Calculated properties

1L-NbOCl2 in the NbOI2-type phase, at +1% biaxial strain, uniform polarization reversal at fixed lattice, s is the path length over all atoms by r²SCAN+rVV10 (remark: not checked against measurements) → energy relative to the start at s = 0.04 Å 4.7 meV per 8-atom cell, energy relative to the start at s = 0.11 Å 29.0 meV per 8-atom cell, energy relative to the start at s = 0.17 Å 45.3 meV per 8-atom cell, energy relative to the start at s = 0.25 Å 21.0 meV per 8-atom cell, energy relative to the start at s = 0.33 Å 11.8 meV per 8-atom cell